crystal  symmetry  system  functional  result
In2NSb  P-4m2  -  DFT (LDA)  lowest Γ-point phonon frequency excluding acoustic modes (imaginary reported as negative) 52.15 1/cm
4H-carborundum  -  -  RPBE  lowest Γ-point phonon frequency excluding acoustic modes (imaginary reported as negative) 194.2 1/cm
ZrAlN2  P-3m1  -  SevenNet-l3i5 (machine-learned potential)  lowest Γ-point phonon frequency excluding acoustic modes (imaginary reported as negative) -116.9 1/cm
CaIn2C2  P2/m  -  MACE-MPA-0 (machine-learned potential)  lowest Γ-point phonon frequency excluding acoustic modes (imaginary reported as negative) -135.8 1/cm
Sc2InAlN4  C2/m  uniaxial strain ε = +1.6% along [100]  DFT-PBE  lowest Γ-point phonon frequency excluding acoustic modes (imaginary reported as negative) 133.2 1/cm
WMoO6  P4mm  -  DFT-PBE  lowest Γ-point phonon frequency excluding acoustic modes (imaginary reported as negative) -364.4 1/cm
MoFeB2  Pmc21  -  MACE-MPA-0 (machine-learned potential)  lowest Γ-point phonon frequency excluding acoustic modes (imaginary reported as negative) 111.1 1/cm
AlB3P4  Pmm2  at 1.5 GPa  GFN1-xTB (tight binding)  lowest Γ-point phonon frequency excluding acoustic modes (imaginary reported as negative) -309.1 1/cm
TiSe2O6  P21/c  -  SevenNet-0 (machine-learned potential)  lowest Γ-point phonon frequency excluding acoustic modes (imaginary reported as negative) 34.33 1/cm
In4PbSi  R3m  -  MACE-MPA-0 (machine-learned potential)  lowest Γ-point phonon frequency excluding acoustic modes (imaginary reported as negative) 37.19 1/cm
CuPt-ordered InGaAs2  R3m  biaxial ε_∥ = -0.5%, (0001) plane  PET-OMAD-S (machine-learned potential)  lowest Γ-point phonon frequency excluding acoustic modes (imaginary reported as negative) 41.57 1/cm
HfAl  P4/mmm  constrained to the TiAl lattice  DFT-r2SCAN  lowest Γ-point phonon frequency excluding acoustic modes (imaginary reported as negative) 279.6 1/cm
Ge2Sc2Te5  P-3m1  -  rVV10  lowest Γ-point phonon frequency excluding acoustic modes (imaginary reported as negative) -29.25 1/cm
AgCuAl  P3m1  at 6 GPa  EAM (force field)  lowest Γ-point phonon frequency excluding acoustic modes (imaginary reported as negative) 82.26 1/cm
Na2Mn3P2Cl2  C2/c  -  PET-OMat-S (machine-learned potential)  lowest Γ-point phonon frequency excluding acoustic modes (imaginary reported as negative) 20.99 1/cm
B2 ruthenium monoaluminide  Pm-3m  (001) in-plane biaxial strain of +2.4%, no out-of-plane cell relaxation  DFT-PBE  lowest Γ-point phonon frequency excluding acoustic modes (imaginary reported as negative) 279.0 1/cm
wurtzite cadmium(II) sulfide  -  -  DFT-PBE  lowest Γ-point phonon frequency excluding acoustic modes (imaginary reported as negative) 43.66 1/cm
sinoite (disilicon dinitride oxide)  -  -  PET-OMat-S (machine-learned potential)  lowest Γ-point phonon frequency excluding acoustic modes (imaginary reported as negative) 175.4 1/cm
L12-ordered Au3Cu  -  uniaxial strain ε = +1% along [001]  DFT-r2SCAN  lowest Γ-point phonon frequency excluding acoustic modes (imaginary reported as negative) 78.06 1/cm
α-MoSi2  I4/mmm  +2.4% uniaxial strain along [001]  PET-MAD-S 1.6 (machine-learned potential)  lowest Γ-point phonon frequency excluding acoustic modes (imaginary reported as negative) 256.1 1/cm
BaSrF4  P4/nmm  biaxial ε_∥ = +0.5%, (001) plane  DFT-PBEsol  lowest Γ-point phonon frequency excluding acoustic modes (imaginary reported as negative) 63.65 1/cm; average ε_∞ 2.352; n_∞ (orientational average) 1.534; birefringence (n_e − n_o) -0.001
TiMoN2  P4/mmm  -  MACE-MPA-0 (machine-learned potential)  lowest Γ-point phonon frequency excluding acoustic modes (imaginary reported as negative) -162.5 1/cm
KIF4  I4/mcm  -  DFT-PBEsol  lowest Γ-point phonon frequency excluding acoustic modes (imaginary reported as negative) 55.82 1/cm; average ε_∞ 2.366; n_∞ (orientational average) 1.538; birefringence (n_e − n_o) 0.055
niobium(III) nitride  P63/mmc  constrained to the HfN lattice  PET-MAD-S 1.6 (machine-learned potential)  lowest Γ-point phonon frequency excluding acoustic modes (imaginary reported as negative) 138.7 1/cm